{"compound": "surface reaction (CH3)2NNH2(ads) → N(CH3)2(ads) + NH2(ads) on CH3-covered Ru(0001) (5.9 CH3 per nm²)", "system": "1.02 nm² surface supercell", "method": "r2SCAN+rVV10//rev-vdW-DF2", "remark": "the same calculation in rev-vdW-DF2 missed its lab check on clean surfaces' barriers; any barrier to entering the layer is left out", "saddle-point energy with respect to the gaseous reactant [eV]": -0.53}
{"compound": "reaction Co(Me-amd)2* → Co(CH3NC(CH2)NCH3)(Me-amd)* + H* on Si-terminated CoSi2(111) precovered with 2.7 N(CH3)2 per nm²", "system": "1.49 nm² cell, Me-amd: N,N'-dimethylacetamidinate", "method": "rev-vdW-DF2", "remark": "this method missed its lab check on clean surfaces' barriers", "saddle-point energy with respect to the gaseous reactant [eV]": -2.32, "E_TS(covered) − E_TS(clean), both relative to the gas phase [eV]": 1.10}
{"compound": "H2O2* decomposition to OOH* and H* on the (111) face of iridium carrying 3.1 acetylacetonate groups per square nanometer", "system": "1.61 nm² cell, acac: acetylacetonate", "method": "optB88-vdW//rev-vdW-DF2", "remark": "the same calculation in rev-vdW-DF2 missed its lab check on clean surfaces' barriers; the layer has a lower arrangement that the search missed; the search may have missed a lower arrangement of the layer; any barrier to entering the layer is left out", "saddle-point energy with respect to the gaseous reactant [eV]": 0.02}
{"compound": "the reaction CH3OH* → CH3* + OH* on Mo(321) precovered with 6.3 Br per nm²", "system": "1.11 nm² cell", "method": "optB88-vdW//rev-vdW-DF2", "remark": "the same calculation in rev-vdW-DF2 missed its lab check on clean surfaces' barriers; a structure isn't fully relaxed; the layer rearranges into a higher form than its reference, and a lower one may exist; a lower path, on which other bonds change too, may exist; any barrier to entering the layer is left out", "saddle-point energy with respect to the gaseous reactant [eV]": 0.17}
{"compound": "reaction Rh(CH2CHCHCH2)(Cp)* → Rh(CH2CHCCH2)(Cp)* + H* on Rh(111) precovered with 5.7 NH per nm²", "system": "1.57 nm² surface supercell", "method": "RPBE//rev-vdW-DF2", "saddle-point energy with respect to the gaseous reactant [eV]": 3.09, "E_TS(covered) − E_TS(clean), both relative to the gas phase [eV]": 2.77}
{"compound": "reaction SiH2Cl2* → SiHCl2* + H* on Si-terminated IrSi(011) (axes b < a < c) precovered with 19.1 Ir per nm²", "system": "1.57 nm² surface supercell", "method": "optB88-vdW//rev-vdW-DF2", "remark": "the same calculation in rev-vdW-DF2 missed its lab check on clean surfaces' barriers; the saddle is mainly another motion than the bond's breaking", "saddle-point energy with respect to the gaseous reactant [eV]": -0.67}
{"compound": "the reaction PtF6* → PtF5* + F* on Si-terminated PtSi(011) (axes b < a < c) precovered with 5.1 F per nm²", "system": "1.58 nm² cell", "method": "RPBE//rev-vdW-DF2", "remark": "the barrier may be too high, as the path starts above the reactants' lowest state; the surface itself rearranges; the layer rearranges into a higher form than its reference, and a lower one may exist; a lower path, on which other bonds change too, may exist; any barrier to entering the layer is left out; further bonds break past the saddle", "saddle-point energy with respect to the gaseous reactant [eV]": -2.32}